DFT results

With r²SCAN, we obtain for C on Si's site next to P on Si's site in β-Si3N4 (P63/m) (charge -3) a Bader charge of N (mean over 2 atoms 1.7 Å from the defect's centre) of -1.86 e, a Bader charge of N (one atom 1.8 Å from the defect's centre) of -2.16 e, a Bader charge of N (mean over 2 atoms 2.4 Å from the defect's centre) of -2.25 e, a Bader charge of Si (one atom 2.5 Å from the defect's centre) of 3.06 e, a Bader charge of Si (one atom 2.6 Å from the defect's centre) of 3.06 e and a Bader charge of N (one atom 2.9 Å from the defect's centre) of -2.21 e.